First-principles data

According to r2SCAN meta-GGA, Ta$_{63}$MoN$_{64}$ [I4/mmm, no. 139] (remark: the magnetic order is undecided) has a magnetic moment of 0.02 μB/atom.

According to DFT (PBEsol), Lu$_{7}$Ni$_{2}$Te$_{2}$ [Imm2, no. 44] has a magnetic moment of 0.00 μB/atom.

At the r2SCAN meta-GGA level, Sc$_{4}$AlN$_{3}$ [P6$_{3}$/mmc, no. 194] shows a magnetic moment of 0.00 μB/atom.

According to r2SCAN meta-GGA, Zr$_{2}$BS [P6$_{3}$/mmc, no. 194] has a magnetic moment of 0.00 μB/atom.

According to HSEsol, Be8Si8BiSb15 [C2] has a magnetic moment of 0.00 μB/atom.

According to vdW-DF3-opt2, BiOS [I4/mmm, no. 139] has a magnetic moment of 0.00 μB/atom.

According to r²SCAN+rVV10, Sn$_{2}$Sb$_{2}$Te$_{5}$ [P$\bar{3}$m1, no. 164] has a magnetic moment of 0.00 μB/atom.

At the r2SCAN meta-GGA level, Sr$_{5}$Ga$_{6}$O$_{14}$ [P2$_{1}$/c, no. 14] shows a magnetic moment of 0.00 μB/atom.

According to r²SCAN+rVV10, arsenopyrite-type RuAsS has a magnetic moment of 0.00 μB/atom.

According to HSE06 hybrid DFT, Be$_{2}$SnGeP$_{4}$ [I$\bar{4}$, no. 82] has a magnetic moment of 0.00 μB/atom.

According to HSE06 hybrid DFT, BiZn8Sc15O32 [R-3m] has a magnetic moment of 0.00 μB/atom.

At the r²SCAN+rVV10 level, Na$_{2}$Mg(SO$_{3}$)$_{2}$·2H$_{2}$O [P$\bar{1}$, no. 2] shows a magnetic moment of 0.00 μB/atom.

At the r²SCAN+U level, Ca$_{16}$Cr$_{15}$NbO$_{48}$ [P$\bar{1}$, no. 2] (remark: the magnetic order is undecided) shows a magnetic moment of 0.09 μB/atom.

According to r²SCAN+rVV10, ScFeSi [Pnma] has a magnetic moment of 0.00 μB/atom.

According to r²SCAN+U, Li$_{4}$Ni$_{3}$V$_{3}$Sb$_{2}$O$_{16}$ [Cm, no. 8] (remark: the magnetic order is undecided) has a magnetic moment of 0.04 μB/atom.

According to r2SCAN meta-GGA, BiNi$_{2}$ScO$_{6}$ [R3, no. 146] has a magnetic moment of 0.00 μB/atom.

According to r²SCAN+rVV10, Au$_{5}$Sn$_{4}$ [I4/m, no. 87] has a magnetic moment of 0.00 μB/atom.

At the rev-vdW-DF2 level, Lu2Se2S [R-3m] shows a magnetic moment of 0.00 μB/atom.

According to r2SCAN meta-GGA, Y$_{2}$CuSe [Cmcm, no. 63] has a magnetic moment of 0.00 μB/atom.

At the r²SCAN+rVV10 level, HfZr$_{4}$N$_{4}$ [I4/m, no. 87] shows a magnetic moment of 0.00 μB/atom.

At the r2SCAN meta-GGA level, YHf$_{3}$N$_{4}$ [P6$_{3}$/mmc, no. 194] shows a magnetic moment of 0.00 μB/atom.

At the r²SCANh level, Ca$_{7}$MgTi$_{16}$O$_{40}$ [Fmm2, no. 42] shows a magnetic moment of 0.00 μB/atom.

At the B3LYP level, Y$_{4}$In$_{3}$Ga(AsO$_{4}$)$_{8}$ [I$\bar{4}$2m, no. 121] shows a magnetic moment of 0.00 μB/atom.

According to r2SCAN meta-GGA, Ca2Cd2P3 [C2/m] has a magnetic moment of 0.00 μB/atom.